First-principles data

## (10-1) BiSc3S6 surface (space group P2_1/m)
r2SCAN results
surface energy: 0.46 J/m²

## (001) V5S8 surface (space group C2/m)
r2SCAN results
surface energy: 0.44 J/m²

## KSn2I4Br (space group I4/mcm), (213) surface
r2SCAN results
surface energy: 0.10 J/m²

## (130) Hg2GeTe2Se2 surface (space group C2)
r²SCAN+rVV10 results
surface energy: 0.40 J/m²

## (10-11) Cu2SiSe3 surface (space group P3_1)
r2SCAN results
remark: may be polar
surface energy: 0.41 J/m²

## NaHfTi2Ta4Bi2 (space group P4/mmm), (001) surface
r2SCAN results
surface energy: 0.38 J/m²

## (100) SiSe2 surface (space group I-43m)
r2SCAN results
surface energy: 0.41 J/m²

## (01-15) Ni3Al2Si2 surface (space group R-3m), NM calculation
r2SCAN results
surface energy: 1.30 J/m²

## (01-12) Zr2W3Re surface (space group R-3m)
LDA results
surface energy: 3.46 J/m²

## (001) Cu2NS4 surface (space group P2/m)
r²SCAN+rVV10 results
surface energy: 0.04 J/m²

## (100) CsAg2CdAlS4 surface (space group P2/c)
r²SCAN+rVV10 results
remark: may be polar
surface energy: 0.43 J/m²

## (001) NiTh2N3 surface (space group Immm)
r²SCAN+rVV10 results
surface energy: 1.63 J/m²

## (2-1-11) Hf3TaWSi3N surface (space group P-31m)
r2SCAN results
surface energy: 2.43 J/m²

## (111) Li8Co7IrC32O32 surface (space group P-43m), NM calculation
r2SCAN results
surface energy: 0.21 J/m²

## LiSn2O3(OH)3 (space group Cm), (13-1) surface
r²SCAN+rVV10 results
surface energy: 0.97 J/m²

## (100) ordered Sr0.75Ca0.25O2 surface (space group P4/mmm)
r2SCAN results
remark: perhaps lowered by a distortion
surface energy: 0.61 J/m²

## (111) SrNd2Ga2O7 surface (space group Cmcm)
r2SCAN results
surface energy: 1.28 J/m²

## (10-11) La5Si3O13 surface (space group P6_3/m)
r2SCAN results
surface energy: 0.81 J/m²

## (111) Tl2Nb2O7 pyrochlore surface
r²SCAN+rVV10 results
surface energy: 0.91 J/m²

## (210) In2SbTe surface (space group P4/mmm)
r²SCAN+rVV10 results
surface energy: 0.53 J/m²

## TbCu4Ag (space group F-43m), (311) surface
r2SCAN results
surface energy: 1.51 J/m²

## (111) OsIn2Ga surface (space group P4_2/mnm)
r²SCAN+rVV10 results
surface energy: 1.36 J/m²

## (110) HfSnO4 surface (space group Pmmm)
r2SCAN results
remark: may be polar
surface energy: 1.53 J/m²

## (102) CuZrTiO5 surface (space group P2_12_12_1)
r²SCAN+U+rVV10 results
surface energy: 1.24 J/m²